Calculated properties

HSE06 predicts that the (111) surface of Ag2CdGeTeSe3 in Cm (ending in Se over Ge, Se and Ag, from the bulk band edges) has an E_vac − E_CBM of 4.87 eV.
r2SCAN predicts that the Sc2Ni2In (110) surface in P4/mbm (terminated by half a plane of In over Sc) has a specific surface energy of 1.61 J/m^2.
r2SCAN predicts that a dilute As solute in Fe2Al3Si3 in P21/c (remark: it replaces Si) has an E_sol at the solubility limit of 1.50 eV and a solute relaxation volume of 2.6 Å³ per solute atom.
r2SCAN predicts that the Mn3FeB4 (100) surface in Pm (terminated by MnB over FeB) has a work function φ of 4.60 eV.
r2SCAN+rVV10 with HSE06 band edges gives V_In in luzonite-type In0.25Ga0.75As (in the growth that favours it most) (remark: further charges may be stable) a midgap formation energy of 2.72 eV.
HSE06 gives F_Se in ordered AgIn0.5Ga0.5Se2 in I-4 (remark: further charges may be stable) a (+1/−1) level relative to the valence band maximum of 1.13 eV and a (+1/−1) level's depth below the conduction band minimum of 0.05 eV.
CCSD(T) embedded in RPA+ gives interstitial Si (Si_i) diffusion in zinc-blende InP (2+ charge state) (remark: The region's orbitals weren't clearly set apart from the rest in both structures, so the two regions may not be alike) a migration energy for three-dimensional diffusion of 1.22 eV.
HSE06 gives V_Sb in half-Heusler YNiSb a (+1/0) level relative to the valence band maximum of 0.41 eV and a (+1/0) level's depth below the conduction band minimum of 0.03 eV.
r2SCAN with HSE06 band edges gives N_O in TiSi2O6 in C2/c (site 8f at 0.12 0.07 0.63) (remark: further charges may be stable) an unpaired electron number in the q = +3 state of 0.00, an unpaired electron number in the q = +2 state of 1, an unpaired electron number in the q = 0 state of 1 and an unpaired electron number in the q = -1 state of 0.00.
HSE06 predicts that a substitutionally disordered alloy of Y1.75Gd0.25WO6 in P212121 has a calculated energy band gap of 4.98 eV.
r2SCAN+U gives neutral V_O in Sr2FeO4 in I4/mmm (site 4c at 0 0.5 0, O-rich) a formation energy E_f of 1.76 eV.
HSE06 gives N on Se's site in Zn4TeSe3 in P-43m a (0/−1) level relative to the valence band maximum of 0.10 eV and a (0/−1) level's depth below the conduction band minimum of 2.03 eV.